DFT results

compound, space group, case, experiment, theory, theoretical widest gap near the Fermi level [eV], theoretical gap between filled and empty levels [eV]
Pb4SSe2Te, "P2/m, No. 10", "Sb(Te) defect, 1 of 4 replaced", -, hybrid DFT (HSE06), 0.322, 0.000
Ca3RuO6, "R-3, No. 148", -, -, r²SCAN+D3(BJ)-ATM, 0.622, 0.000
MgHfO3 (magnesium hafnate), "R-3, No. 148", "Hf(i)^{×} defect, periodic cell with 40 atoms", -, AK13, 4.071, 0.000
Na2ZnGe2Se6, "Fmmm, No. 69", -, Na2ZnGe2Se6 (tetragonal): band gap 2.36 eV, hybrid DFT (HSE06), 2.429, 2.429